DFT results

Hf2TiN2 in C2/m, dilute Bi solute | DFT (r2SCAN) (remark: it replaces Hf) | dissolution enthalpy under solute-saturated conditions 4.94 eV | solute-induced volume change 10.0 Å³ per solute atom
TiGeO₄ in P2₁/c, F incorporated on the O sublattice, Wyckoff position 4e at (0.16, 0.19, 0.36) | hybrid DFT (HSE06) (remark: further charges may be stable) | transition level ε(+1/0) measured from the VBM 2.96 eV | transition level ε(+1/0) measured down from the CBM 0.26 eV
Mn₆Ge₂B in P-62m, copper dissolved at low concentration | DFT (r2SCAN) (remark: it replaces Mn; with a chemical potential of -0.09 eV for the replaced atom) | enthalpy of solution from the pure element 0.51 eV
strontianite (SrCO3) in Pnma, La on Sr's site | r2SCAN with HSE06 band edges | transition level ε(+1/-1) measured from the VBM 4.58 eV | transition level ε(+1/-1) measured down from the CBM 1.86 eV
(001)-oriented RuSrO₃ surface in C2/m, outermost layer Sr, subsurface O | DFT (r2SCAN) | outward relaxation of surface Sr atoms relative to the slab center -0.57 Å
(10-10)-oriented CaCu5-type Fe₅Th surface, outermost layer Fe, subsurface 2 Fe and, on the other side, outermost layer ThFe, subsurface Fe | DFT (r2SCAN) | mean specific surface energy 1.89 J m⁻² | mean tensile surface stress averaged over in-plane directions 1.7 N/m
HfZrO4 in Pc, Al on Hf's site next to Y on Zr's site, an ordered alloy | hybrid DFT (HSE06) (remark: the host may rearrange around Al_Hf–Y_Zr(0); the host may rearrange around Al_Hf(+1); the host may rearrange around Y_Zr(+1)) | binding energy (Fermi level at the host's own trapped hole's level, positive = bound) 1.08 eV
Pd₆Pr₃Sb₅ in Pmmn, neutral vacancy on the Pd sublattice, 2b position, fractional coordinates (0.25, 0.75, 0.48), palladium-rich conditions | DFT (r2SCAN) | defect formation enthalpy ΔH_f 0.85 eV